Calculated properties

- ZrTa$_4$C$_5$ (space group R$\bar{3}$m, No. 166), V$_{\mathrm{Zr}}^{0}$ defect, 40-atom cell: rev-vdW-DF2 average DOS within approximately ±0.4 eV of the Fermi level 0.280 states/eV per atom
- Al$_2$Cu (space group P$\bar{3}$m1, No. 164), O$_{\mathrm{i}}^{0}$ defect, 27-atom cell: GGA-PBEsol average DOS within approximately ±0.4 eV of the Fermi level 0.271 states/eV per atom
- Co$_2$PtNi (space group Pmmm, No. 47), C$_{\mathrm{i}}^{0}$ defect, 32-atom cell: r²SCAN average DOS within approximately ±0.4 eV of the Fermi level 0.809 states/eV per atom, spin polarization P close to the Fermi level -66.99 %, maximum atom-resolved spin moment 2.091 μB
- orthorhombic NiGe (space group Pnma, No. 62), (010) slab, 3.5 Å film: revPBE average DOS within approximately ±0.4 eV of the Fermi level 0.683 states/eV per atom
- PtNiTe2 (space group P-3m1), neutral Pt-on-Ni antisite, 36-atom cell: GGA-PBE average DOS within approximately ±0.4 eV of the Fermi level 0.625 states/eV per atom
- PdPtGeSi (space group Pmn2$_1$, No. 31): GGA-PBEsol average DOS within approximately ±0.4 eV of the Fermi level 0.270 states/eV per atom, ΔH$_{mix}$ relative to Pd$_2$GeSi (Pmn21) and Pt$_2$GeSi (Pmn21) -17.15 meV/atom
- CuC2N2S2 (space group P-1), neutral S vacancy, 28-atom cell: PBE+D3(BJ) average DOS within approximately ±0.4 eV of the Fermi level 0.302 states/eV per atom
- Ta$_3$Ga$_2$ (space group P4/mbm, No. 127), Si$_{\mathrm{Ga}}$ defect, 12.5% Si: GGA-PBE average DOS within approximately ±0.4 eV of the Fermi level 0.341 states/eV per atom
- SrHg (space group Pm$\bar{3}$m, No. 221), In$_{\mathrm{Hg}}$ defect, 1 in 16: GGA-PBEsol average DOS within approximately ±0.4 eV of the Fermi level 0.668 states/eV per atom
- SrCu$_5$ (space group P6/mmm, No. 191), V$_{\mathrm{Cu}}^{0}$ defect (6-fold site), under +3% of biaxial strain in the (0001) plane, 36-atom cell: GGA-PBE average DOS within approximately ±0.4 eV of the Fermi level 0.403 states/eV per atom
- HfZrGe$_2$S$_8$ (space group P422, No. 89): GGA-PBEsol average DOS within approximately ±0.4 eV of the Fermi level 0.092 states/eV per atom
- Au (space group Fm-3m): WC average DOS within approximately ±0.4 eV of the Fermi level 0.322 states/eV per atom
- LiAuCuIn (space group F$\bar{4}$3m, No. 216), In$_{\mathrm{Au}}^{0}$ defect, 32-atom cell: PBE+D4 average DOS within approximately ±0.4 eV of the Fermi level 0.265 states/eV per atom
- WC-type TaC (space group P-6m2): r²SCAN average DOS within approximately ±0.4 eV of the Fermi level 0.718 states/eV per atom, largest normal-mode wavenumber at the simulation cell's Brillouin-zone center 533.0 1/cm
- CuO (space group P6$_3$mc, No. 186), Ga$_{\mathrm{Cu}}$ defect, 25% Ga: LDA (remark: doubtful) average DOS within approximately ±0.4 eV of the Fermi level 0.672 states/eV per atom
- ZrSnTe$_4$ (space group P2/m, No. 10): LDA average DOS within approximately ±0.4 eV of the Fermi level 0.554 states/eV per atom
- NiZnAs$_2$Te$_2$ (space group Pmn2$_1$, No. 31): LDA average DOS within approximately ±0.4 eV of the Fermi level 0.260 states/eV per atom
- Ge$_5$S$_7$Se$_3$ (space group P3m1, No. 156): r²SCAN average DOS within approximately ±0.4 eV of the Fermi level 0.121 states/eV per atom
- MoGeSi (space group I4mm, No. 107), Ta$_{\mathrm{Mo}}$ defect, 1 in 9: GGA-PBEsol average DOS within approximately ±0.4 eV of the Fermi level 0.221 states/eV per atom
- TaWMoN$_3$ (space group P3m1, No. 156): GGA-PBE average DOS within approximately ±0.4 eV of the Fermi level 0.491 states/eV per atom
- epsilon-Ag$_3$Sn (space group Pmmn, No. 59), Sn$_{\mathrm{Ag}}^{0}$ defect (site 1 of 2), 32-atom cell: GGA-PBE average DOS within approximately ±0.4 eV of the Fermi level 0.306 states/eV per atom
- IrCo$_2$NiAl$_4$ (space group Pmm2, No. 25): r²SCAN average DOS within approximately ±0.4 eV of the Fermi level 0.291 states/eV per atom, spin polarization P close to the Fermi level 27.56 %, maximum atom-resolved spin moment 0.883 μB
- Sc$_6$CdIn (space group P$\bar{6}$m2, No. 187), Al$_{\mathrm{In}}$ defect, 1 in 6: r²SCAN (remark: doubtful) average DOS within approximately ±0.4 eV of the Fermi level 1.226 states/eV per atom
- CuGaS2 (space group R-3m), neutral Ga vacancy, 28-atom cell: LDA average DOS within approximately ±0.4 eV of the Fermi level 0.433 states/eV per atom